DFT results

When neutral Vac$_{O}$ in CoTi$_{4}$P$_{6}$O$_{24}$ (space group R$\bar{3}$) (O-rich chemical potentials) is calculated with r2SCAN+U, the energy of formation is 4.57 eV.
When Hf$_{15}$Na$_{2}$N$_{18}$ (space group C2/m) is calculated with a learned potential, on a structure that the potential relaxed and DFT didn't, the V$_{MLIP}$ (MLIP-relaxed geometry, not DFT-relaxed) is 12.49 A^3/atom, the MLIP formation energy (MLIP-relaxed structure, no DFT relaxation) is -1.696 eV/atom and the energy relative to competing phases from a machine-learning potential, on a geometry optimized with the potential but not with DFT is 82 meV atom⁻¹.